| Compound | Space group | Functional | Remark | Alloy formation enthalpy from the I4̄2m parent compounds In₃AlP₄ and Ga₃AlP₄ [meV atom⁻¹] |
|---|---|---|---|---|
| InGa₂AlP₄ | C2, monoclinic | r²SCAN+D3(BJ) | doubtful: it includes the strain energy of another functional's geometry | 10.84 |